[r2SCAN+rVV10] a parallel bilayer of H-WTe2 on SnS2 with its upper layer shifted 1/6 of the cell's long diagonal from AbC CaC stacking, sites lettered from the bottom, anions in capitals, strained to a common lattice, AbC AbA is at 1/3 (remark: not checked against measurements; rough, as the gap is nearly or fully closed): energy relative to AbC AbA stacking = 44.76 meV per unit cell, interlayer spacing between the facing atomic planes = 3.712 Å, electrostatic potential step (vacuum above minus below) = 170.1 mV